First-principles data

At the RPBE level, Cl diffusion along the coincidence interface of Mo(110) with bcc Ta(110) (9:8 surface cells in registry, relative rotation 19.5°, tantalum strained by 1.1% and 1.1%) (remark: the same calculation in r2SCAN missed its lab check; an idealized interface; metastable, as the host can rebuild around the defect; an atom of the conductor has entered the other material) shows an E(Cl_Mo + V_Mo pair) − E(most stable Cl state there) of 0.61 eV.